- monoclinic Ga1 K3 S3 (C2/m, monoclinic): r2SCAN+rVV10 shifted to the HSE06 gap refractive index at 35° from [001] at a wavelength of 589 nm 1.91, n (E ∥ b, λ = 589 nm) 1.97, refractive index n at 47° from [100] (λ = 589 nm) 1.98
- CdCN3H6I3 (Cc): r2SCAN+rVV10 shifted to the HSE06 gap 589 nm index of refraction with vibration direction approximately normal to (100) 1.90, refractive index at 4° from [001] at a wavelength of 589 nm 1.94, n (E ∥ b, λ = 589 nm) 1.99
- monoclinic Ag2SO3 (silver sulfite) (P21/c, monoclinic): r2SCAN shifted to the HSE06 gap 589 nm index of refraction with vibration direction approximately normal to (100) 2.03, refractive index at 3° from [001] at a wavelength of 589 nm 2.14, n (E ∥ b, λ = 589 nm) 2.16
- monoclinic Na2 O6 Rh2 Ti1 (C2/m, monoclinic): r2SCAN shifted to the HSE06 gap RI (λ = 589 nm, ⊥ ab plane) 2.01, n (E ∥ b, λ = 589 nm) 2.45, refractive index for 589 nm light polarised parallel to the a-axis 2.49
- triclinic C12H8CoN8 (P-1, triclinic): r2SCAN+rVV10 shifted to the HSE06 gap refractive index n at 28° from [100] (λ = 589 nm) 1.70, index of refraction at 589 nm along a principal axis tilted 51° from b 2.12, refractive index at 11° from [001] at a wavelength of 589 nm 2.28
- monoclinic Ag1 Cl4 Hg1 (P21/c, monoclinic): r2SCAN+rVV10 shifted to the HSE06 gap refractive index at 12° from [001] at a wavelength of 589 nm 1.40, refractive index n at 16° from [100] (λ = 589 nm) 1.80, n (E ∥ b, λ = 589 nm) 2.24
- BaZr(PO4)2 (P-3m1): r2SCAN shifted to the HSE06 gap n(E ⊥ c) at 589 nm 1.69, n_c(589 nm) 1.72
- triclinic F18 Mn7 (P-1, triclinic): r2SCAN+U shifted to the HSE06 gap index of refraction at 589 nm along a principal axis tilted 20° from b 1.52, refractive index n at 37° from [100] (λ = 589 nm) 1.57, refractive index at 39° from [001] at a wavelength of 589 nm 2.18
- tetragonal F2 Po1 Ra2 (I4/mmm, tetragonal): r2SCAN shifted to the HSE06 gap with spin–orbit coupling n(E ⊥ c) at 589 nm 2.56, n_c(589 nm) 2.29
- monoclinic H1 K3 O11 S3 (P21/c, monoclinic): r2SCAN shifted to the HSE06 gap RI at 589 nm (close to the ab-plane normal) 1.53, refractive index n at 3° from [100] (λ = 589 nm) 1.54, n (E ∥ b, λ = 589 nm) 1.55
- triclinic C10H9FN2O4 (P-1, triclinic): r2SCAN+rVV10 shifted to the HSE06 gap index of refraction at 589 nm along a principal axis tilted 26° from b 1.54, refractive index n at 21° from [100] (λ = 589 nm) 1.92, refractive index at 37° from [001] at a wavelength of 589 nm 2.20
- YHfF7 (P21): r2SCAN shifted to the HSE06 gap refractive index n at 6° from [100] (λ = 589 nm) 1.47, n (E ∥ b, λ = 589 nm) 1.47, RI at 589 nm (close to the ab-plane normal) 1.48
- tetragonal Al1 O7 Sb1 Sr3 (I4mm, tetragonal): r2SCAN shifted to the HSE06 gap n(E ⊥ c) at 589 nm 1.87, n_c(589 nm) 1.92
- monoclinic As4 Pa1 Sc1 Sr2 (P2/m, monoclinic): r2SCAN+rVV10 shifted to the HSE06 gap refractive index at 31° from [001] at a wavelength of 589 nm 3.41, refractive index n at 12° from [100] (λ = 589 nm) 4.05, n (E ∥ b, λ = 589 nm) 4.18
- tetragonal La2O2(SO4) (lanthanum oxysulfate) (I-42m, tetragonal): r2SCAN shifted to the HSE06 gap n(E ⊥ c) at 589 nm 1.84, n_c(589 nm) 1.80
- monoclinic Ti(SO3)2 (titanium(IV) sulfite) (P21/c, monoclinic): r2SCAN+U shifted to the HSE06 gap refractive index at 9° from [001] at a wavelength of 589 nm 1.95, n (E ∥ b, λ = 589 nm) 2.17, 589 nm index of refraction with vibration direction approximately normal to (100) 2.20
- orthorhombic Mn3 Rb2 S4 (Ibam, orthorhombic): r2SCAN+rVV10 shifted to the HSE06 gap refractive index for 589 nm light polarised parallel to the a-axis 2.24, n (E ∥ b, λ = 589 nm) 2.23, n_c(589 nm) 2.12
- rhombohedral Br2 F1 U1 (R3m, rhombohedral): r2SCAN+rVV10 shifted to the HSE06 gap n(E ⊥ c) at 589 nm 2.08, n_c(589 nm) 1.96
- AcSbF8 (P21/m): r2SCAN shifted to the HSE06 gap RI at 589 nm (close to the ab-plane normal) 1.46, refractive index n at 9° from [100] (λ = 589 nm) 1.47, n (E ∥ b, λ = 589 nm) 1.48
- orthorhombic Ca4 Sn4 Sr3 (Immm, orthorhombic): r2SCAN shifted to the HSE06 gap with spin–orbit coupling refractive index for 589 nm light polarised parallel to the a-axis 3.78, n (E ∥ b, λ = 589 nm) 4.78, n_c(589 nm) 4.52
- monoclinic C7H14AgF3O3S4Si (P21, monoclinic): r2SCAN+rVV10 shifted to the HSE06 gap n (E ∥ b, λ = 589 nm) 1.72, refractive index n at 27° from [100] (λ = 589 nm) 1.73, refractive index at 29° from [001] at a wavelength of 589 nm 1.76
- trigonal Br2 La2 Pb1 (P-3m1, trigonal): r2SCAN shifted to the HSE06 gap with spin–orbit coupling n(E ⊥ c) at 589 nm 2.23, n_c(589 nm) 3.17
- monoclinic O6 Pd1 Sr2 U1 (C2/m, monoclinic): r2SCAN shifted to the HSE06 gap refractive index n at 14° from [100] (λ = 589 nm) 2.10, n (E ∥ b, λ = 589 nm) 2.27, refractive index at 10° from [001] at a wavelength of 589 nm 2.27
- LiUCl4 (I41/a): r2SCAN+U shifted to the HSE06 gap n(E ⊥ c) at 589 nm 1.86, n_c(589 nm) 1.90